Calculated properties

Calculations on a 180°-twisted ZrSe2 bilayer shifted halfway from AbC AcB to AbC BaC stacking (atomic planes listed from the bottom, A/B/C for anions and a/b/c for cations) with HSE06-D3(BJ) on r2SCAN+rVV10 geometries (remark: not checked against measurements; sensitive to the layer spacing, which this method didn't relax) yield a total energy minus that of the AbC AcB-stacked structure of 21.49 meV per unit cell.

With r2SCAN+rVV10, we obtain for an antiparallel bilayer of PtSe2 with its upper layer shifted 1/6 of the cell's long diagonal from AbC CbA stacking (at -2% biaxial strain, sites lettered from the bottom, anions in capitals, AbC AcB is at 1/3) (remark: not checked against measurements) a total energy minus that of the AbC AcB-stacked structure of 62.55 meV per unit cell, an interlayer separation measured between the facing planes of atoms of 3.548 Å and a potential step (top vacuum minus bottom vacuum) of 10.0 mV.

With rev-vdW-DF2, we obtain for an anti-aligned van der Waals bilayer of PtS2 with an AbC bottom layer and a CbA top layer (strain: +2% biaxial, stacking order: bottom → top, anions: uppercase) (remark: not checked against measurements; sensitive to the choice of valence shells) a total energy minus that of the AbC AcB-stacked structure of 120.87 meV per unit cell and an interlayer separation measured between the facing planes of atoms of 3.647 Å.

With r2SCAN+rVV10, we obtain for an antiparallel bilayer of SnSe2 on ZrSe2 with its upper layer shifted 1/6 of the cell's long diagonal from AbC CbA stacking (sites lettered from the bottom, anions in capitals, strained to a common lattice, AbC AcB is at 1/3) (remark: not checked against measurements) a total energy minus that of the AbC AcB-stacked structure of 50.37 meV per unit cell, an interlayer separation measured between the facing planes of atoms of 3.485 Å and a potential step (top vacuum minus bottom vacuum) of 74.3 mV.

With optB86b-vdW, we obtain for monolayer PtSe2 on monolayer SnS2 in antiparallel AbC BaC stacking (registry given bottom first, anions in caps, strained to a shared lattice constant a) (remark: not checked against measurements; sensitive to the choice of valence shells) a total energy minus that of the AbC AcB-stacked structure of 11.78 meV per unit cell and an interlayer separation measured between the facing planes of atoms of 2.953 Å.

Calculations on an anti-aligned van der Waals bilayer of SnSe2 with an AbC bottom layer and a CbA top layer (strain: -4% biaxial, stacking order: bottom → top, anions: uppercase) with HSE06-D3(BJ) on r2SCAN+rVV10 geometries (remark: not checked against measurements; sensitive to the layer spacing, which this method didn't relax) yield a total energy minus that of the AbC AcB-stacked structure of 122.17 meV per unit cell.

With r2SCAN+rVV10, we obtain for an antiparallel bilayer of PtSe2 on ZrS2 with its upper layer shifted 7/12 of the cell's long diagonal from AbC CbA stacking (sites lettered from the bottom, anions in capitals, strained to a common lattice, AbC AcB is at 1/3) (remark: not checked against measurements) a total energy minus that of the AbC AcB-stacked structure of 20.84 meV per unit cell, an interlayer separation measured between the facing planes of atoms of 3.175 Å and a potential step (top vacuum minus bottom vacuum) of -37.8 mV.

Calculations on an antiparallel bilayer of SnSe2 on HfSe2 midway between AbC AcB and AbC BaC stacking (registry given bottom first, anions in caps, strained to a shared lattice constant a) with LDA (remark: not checked against measurements) yield a total energy minus that of the AbC AcB-stacked structure of 23.14 meV per unit cell, an interlayer separation measured between the facing planes of atoms of 3.025 Å and a potential step (top vacuum minus bottom vacuum) of 8.6 mV.

Calculations on a 180°-twisted SnS2 bilayer shifted halfway from AbC AcB to AbC BaC stacking (strain: +4% biaxial, stacking order: bottom → top, anions: uppercase) with HSE06-D3(BJ) on r2SCAN+rVV10 geometries (remark: not checked against measurements; sensitive to the layer spacing, which this method didn't relax) yield a total energy minus that of the AbC AcB-stacked structure of 30.60 meV per unit cell.

Calculations on an antiparallel bilayer of SnS2 on ZrS2 midway between AbC AcB and AbC BaC stacking (registry given bottom first, anions in caps, strained to a shared lattice constant a) with r2SCAN+rVV10 (remark: not checked against measurements) yield a total energy minus that of the AbC AcB-stacked structure of 19.65 meV per unit cell, an interlayer separation measured between the facing planes of atoms of 3.166 Å and a potential step (top vacuum minus bottom vacuum) of 23.7 mV.

Calculations on an antiparallel bilayer of HfSe2 on ZrSe2 midway between AbC AcB and AbC BaC stacking (sites lettered from the bottom, anions in capitals, strained to a common lattice) with LDA (remark: not checked against measurements; rough, as the gap is nearly or fully closed) yield a total energy minus that of the AbC AcB-stacked structure of 14.22 meV per unit cell, an interlayer separation measured between the facing planes of atoms of 3.035 Å and a potential step (top vacuum minus bottom vacuum) of 47.6 mV.

With optB86b-vdW, we obtain for a 180°-twisted HfSe2 bilayer shifted halfway from AbC AcB to AbC BaC stacking (strain: +4% biaxial, stacking order: bottom → top, anions: uppercase) (remark: not checked against measurements; sensitive to the choice of valence shells) a total energy minus that of the AbC AcB-stacked structure of 14.13 meV per unit cell and an interlayer separation measured between the facing planes of atoms of 3.216 Å.

Calculations on an antiparallel bilayer of PtSe2 on HfS2 with its upper layer shifted 5/6 of the cell's long diagonal from AbC CbA stacking (sites lettered from the bottom, anions in capitals, strained to a common lattice, AbC AcB is at 1/3) with r2SCAN+rVV10 (remark: not checked against measurements) yield a total energy minus that of the AbC AcB-stacked structure of 50.41 meV per unit cell, an interlayer separation measured between the facing planes of atoms of 3.464 Å and a potential step (top vacuum minus bottom vacuum) of 47.3 mV.

With rev-vdW-DF2, we obtain for a 180°-twisted HfS2 bilayer shifted halfway from AbC AcB to AbC BaC stacking (strain: -4% biaxial, stacking order: bottom → top, anions: uppercase) (remark: not checked against measurements; sensitive to the choice of valence shells) a total energy minus that of the AbC AcB-stacked structure of 10.91 meV per unit cell and an interlayer separation measured between the facing planes of atoms of 3.067 Å.

Calculations on an antiparallel bilayer of HfS2 on ZrS2 midway between AbC AcB and AbC BaC stacking (registry given bottom first, anions in caps, strained to a shared lattice constant a) with optB86b-vdW (remark: not checked against measurements; sensitive to the choice of valence shells) yield a total energy minus that of the AbC AcB-stacked structure of 12.86 meV per unit cell and an interlayer separation measured between the facing planes of atoms of 3.093 Å.

Calculations on an antiparallel bilayer of PtS2 on HfS2 in AbC CbA stacking (registry given bottom first, anions in caps, strained to a shared lattice constant a) with r2SCAN+rVV10 (remark: not checked against measurements) yield a total energy minus that of the AbC AcB-stacked structure of 77.76 meV per unit cell, an interlayer separation measured between the facing planes of atoms of 3.633 Å and a potential step (top vacuum minus bottom vacuum) of 95.8 mV.

Calculations on an antiparallel bilayer of SnS2 on HfS2 in AbC CbA stacking (sites lettered from the bottom, anions in capitals, strained to a common lattice) with HSE06-D3(BJ) on r2SCAN+rVV10 geometries (remark: not checked against measurements; sensitive to the layer spacing, which this method didn't relax) yield a total energy minus that of the AbC AcB-stacked structure of 108.15 meV per unit cell.